Calculated properties

β-Si3N4(0001) with 6.0 NH2 and 6.0 NH per nm², reaction N-SiMe(NMe2)2* + NH3 → N-SiMe(NH2)(NMe2)* + HNMe2 (co-reactant's ligand exchange; following N-H* + SiMe(NMe2)3 → N-SiMe(NMe2)2* + HNMe2; the grafted Si is bonded to one NH of the surface), 1.50 nm² cell; transition-state theory on HSE06-D3(BJ)//r²SCAN+rVV10 with a ωB97M-V cluster correction (remark: r2SCAN+rVV10 missed its lab check on barriers); log10 of the reaction rate per free site (s⁻¹) from the gas phase at 1 Torr and 100 °C: -17.4; log10 of the reaction rate per free site (s⁻¹) from the gas phase at 1 Torr and 200 °C: -13.4; log10 of the reaction rate per free site (s⁻¹) from the gas phase at 1 Torr and 300 °C: -10.8; log10 of the reaction rate per free site (s⁻¹) from the gas phase at 1 Torr and 400 °C: -8.9; base-10 log of the elementary-step rate constant, in s⁻¹, from the adsorbed initial state at 100 °C: -12.3; base-10 log of the elementary-step rate constant, in s⁻¹, from the adsorbed initial state at 200 °C: -7.4
amorphous SiO2 surface bearing 1.4 free OH groups per square nanometer, etch step (*O)SiF3 + H2O(g) → *OH + SiF3(OH)(g) (H2O breaking the last Si-O back bond; once the site has reacted with 2 HF), Si site with initial Si-F bond lengths of 1.56, 1.57 and 1.58 Å and Si-O of 1.59 Å, cleavage of the 1.59 Å bond, 1.45 nm² surface cell; transition-state theory on HSE06-D3(BJ)//r²SCAN+rVV10 (remark: r2SCAN+rVV10 missed its lab check on barriers; a higher saddle may lie on the way; one patch of a glass that a learned potential made; one site of one small amorphous model; the surface is metastable, as it has a lower form); log10 of the reaction rate per free site in s⁻¹ from the gas phase at 1 Torr and 25 °C: -7.3; log10 of the reaction rate per free site in s⁻¹ from the gas phase at 1 Torr and 250 °C: -3.6; log10 of the reaction rate per free site in s⁻¹ from the gas phase at 1 Torr and 600 °C: -1.6; log base 10 of the per-second reaction rate constant of the adsorbed species at 25 °C: -4.8; log base 10 of the per-second reaction rate constant of the adsorbed species at 250 °C: 2.2; log base 10 of the per-second reaction rate constant of the adsorbed species at 600 °C: 5.9
H-terminated Ge(100)-(2×1) with one H per dimer atom, reaction Ge-H* + AlMe3 → Ge-Me* + AlHMe2 (ligand's swap with surface hydrogen), A = 1.28 nm² per surface cell; transition-state theory on HSE06-D3(BJ)//r²SCAN+rVV10 (remark: not checked against measurements); log10 of the reaction rate per free site in s⁻¹ from the gas at 1 Torr and 100 °C: -6.2; log10 of the reaction rate per free site in s⁻¹ from the gas at 1 Torr and 200 °C: -5.1; log10 of the reaction rate per free site in s⁻¹ from the gas at 1 Torr and 300 °C: -4.3; log10 of the reaction rate per free site in s⁻¹ from the gas at 1 Torr and 400 °C: -3.8; log10[k(100 °C)/s⁻¹], starting from the adsorbed state: -2.2; log10[k(200 °C)/s⁻¹], starting from the adsorbed state: 0.8
Si(111) surface covered with adsorbed hydrogen, reaction CH3(g) + H* → CH4(g) (abstraction by a radical) at a surface Si atom, A = 1.15 nm² per surface cell; transition-state theory on HSE06-D3(BJ)//r²SCAN+rVV10 (remark: r2SCAN+rVV10 missed its lab check on barriers); log10 of the reaction rate per free site in s⁻¹ from the gas at 1 Torr and 400 °C: 4.2; log10 of the reaction rate per free site in s⁻¹ from the gas at 1 Torr and 600 °C: 4.3; log10 of the reaction rate per free site in s⁻¹ from the gas at 1 Torr and 800 °C: 4.4; log10 of the reaction rate per free site in s⁻¹ from the gas at 1 Torr and 1000 °C: 4.4